chromium dibromide (No. 12) / rVV10 / average volume per atom: 26.8 Å³ per atom
Ta4Ga3Al (No. 25), +1.5% uniaxial strain along [001] / DFT (PBEsol) / average volume per atom: 16.1 Å³ per atom
Ti2Nb6C4AsP3 (No. 8) / SevenNet-0 (machine-learned potential) / average volume per atom: 13.7 Å³ per atom
Ag5Si (No. 38) / PET-MAD-S 1.6 (machine-learned potential) / average volume per atom: 16.9 Å³ per atom